Simulation summary

Q: What does HSE06 give for the Be_Al defect in ordered In0.125Al0.875N in Cm, monoclinic (alloy with ordered site occupancy, 4b crystallographic site with 4 adjacent nitrogen atoms, 1.89 Å away on average)?
A: The closest beryllium–nitrogen distance, charge state 0 is 1.67 angstrom, the Δr(Be) from the lattice site, q = 0 is 0.44 angstrom, the closest beryllium–nitrogen distance, charge state -1 is 1.77 angstrom and the Δr(Be) from the lattice site, q = -1 is 0.04 angstrom.